Simulation summary

[PBEsol] ordered Ga0.5Al0.5As in P3m1, No. 156, neutral As vacancy defect (site 4 of 6), 48-atom cell (remark: doubtful): calculated widest DOS gap near the Fermi level EF = 0.211 eV
[LAK] SnGe7Si4 in P3m1, No. 156: calculated widest DOS gap near the Fermi level EF = 0.430 eV, calculated occupied-unoccupied gap = 0.430 eV
[PBEsol0] Mg3Zn3S5Se in P3m1, No. 156, Zn-site Sb (site 1 of 3), 1 in 12 (remark: doubtful): calculated widest DOS gap near the Fermi level EF = 1.234 eV, net spin magnetisation per cell = 1 Bohr magnetons
[HSE06@PBE] ordered InGa0.5Al0.5O3 in P-6m2, No. 187, neutral Al-on-In antisite defect, 30-atom cell: calculated widest DOS gap near the Fermi level EF = 3.096 eV, calculated occupied-unoccupied gap = 3.096 eV
[B3LYP] marcasite FeS2 in Pnnm, under +2% of biaxial strain in the (001) plane: calculated widest DOS gap near the Fermi level EF = 2.694 eV, calculated occupied-unoccupied gap = 2.694 eV
[HSE06@PBE] SnSi5 in C2/m, Ge substituting for Sn, 1 in 6: calculated widest DOS gap near the Fermi level EF = 0.725 eV, calculated occupied-unoccupied gap = 0.725 eV
[PBEsol] Sr2PbO4-type cadmium stannate, neutral native O interstitial, 28-atom cell: calculated widest DOS gap near the Fermi level EF = 0.219 eV, calculated occupied-unoccupied gap = 0.219 eV
[HSE06] MgZnO2 in P3m1, Ga substituting for Zn (site 3 of 3), 16.7% Ga: calculated widest DOS gap near the Fermi level EF = 0.323 eV, calculated occupied-unoccupied gap = 0.000 eV [measured: Mg0.5Zn0.5O (alloy): band gap = 4.5 eV (film, metastable solid solution)]
[PBEsol] LaSi2NbO8 in I-4m2, No. 119, Si-site Fe (site 1 of 2), 1 in 8: calculated widest DOS gap near the Fermi level EF = 0.711 eV, calculated occupied-unoccupied gap = 0.051 eV
[PBE] SnSi4C5 in R3m, neutral Si vacancy (site 1 of 4), 30-atom cell (remark: doubtful: the moment doesn't fit the electron count, so bands are partly filled on this k-mesh): calculated widest DOS gap near the Fermi level EF = 0.648 eV, calculated occupied-unoccupied gap = 0.000 eV
[r2SCAN] sodium yttrium fluoride in R-3m, No. 166, F-site O (10-fold site), 25% O: calculated widest DOS gap near the Fermi level EF = 5.283 eV, calculated occupied-unoccupied gap = 1.499 eV
[GFN1-xTB (tight binding)] platinum diselenide, Pt-site Hf in a sheet, 1 in 12: calculated widest DOS gap near the Fermi level EF = 0.933 eV, calculated occupied-unoccupied gap = 0.933 eV